First-principles data

Compound & Space group & Method & Result \\
\hline
CaCdMn$_2$Bi$_4$ & Pmm2 & GGA-PBEsol & density of states within about 0.2 eV of the Fermi level 0.525 states/eV per atom; spin polarisation near the Fermi level 2.44 %; largest spin moment on one atom 3.468 μB \\
FeRhPdNi & Pmmm & GGA-PBEsol & density of states within about 0.2 eV of the Fermi level 0.764 states/eV per atom; mean Fermi velocity 3.631 10⁵ m/s; spin polarisation near the Fermi level -8.48 %; largest spin moment on one atom 3.105 μB \\